Computed values

LiMgLa2Co2Si4 (C222, no. 21) / r2SCAN meta-GGA / E_f -0.48 eV/atom
In3Al2Sb2As3 (Imm2, no. 44) / PET-OMat-S (machine-learned potential) / E_f -0.22 eV/atom
magnesium tin chloride MgSnCl6 (R-3, no. 148) / HSE06 hybrid DFT / E_f -1.28 eV/atom
Ag3AuSb4Te4 (P-1, no. 2), ordered, space group P-1, 33% unlike pairs / GGA-PBEsol / E_f 0.00 eV/atom
francium potassium copper antimonide FrK2Cu3Sb2 (R-3m, no. 166) / GGA-PBEsol / E_f -0.17 eV/atom
calcium arsenide CaAs (P6_3/mmc, no. 194), from an initial WZ structure / r2SCAN meta-GGA / E_f -0.74 eV/atom
Ta-Nb-Fe compound TaNbFe4 (P-3m1, no. 164) / r2SCAN meta-GGA / E_f -0.05 eV/atom
Hf4CrC2Te (P-6m2, no. 187) / r2SCAN meta-GGA (remark: doubtful) / E_f -0.63 eV/atom
CuAlSTe (Ama2, no. 40) / MS0 (remark: doubtful: it includes the strain energy of another functional's geometry) / E_f -0.53 eV/atom
NaCdPS4 (I-4, no. 82) / TPSS (remark: doubtful: it includes the strain energy of another functional's geometry) / E_f -0.60 eV/atom
magnesium molybdenum oxide Mg2MoO5 (Cmcm, no. 63) / WC (remark: doubtful: it includes the strain energy of another functional's geometry) / E_f -2.36 eV/atom
Ni12AlBi3 (P4/mmm) / MS-PBEl (remark: doubtful: it includes the strain energy of another functional's geometry) / E_f 0.02 eV/atom
titanium monoboride (I4_1/amd, no. 141) / RPA@PBEsol (remark: doubtful: it includes the strain energy of another functional's geometry) / E_f -0.82 eV/atom [observed: TiB (orthorhombic, Pnma): formation enthalpy = -160.2 kJ/mol, or -0.8302 eV/atom (298 K)]
Lu2NBi (P4/nmm, no. 129) / MACE-MPA-0 (machine-learned potential) / E_f -1.30 eV/atom
In3Ga2BAs6 (P3m1) / GGA-PBEsol / E_f -0.03 eV/atom
Cd3Y3RhCuZn (P-62c, no. 190) / GGA-PBEsol / E_f -0.44 eV/atom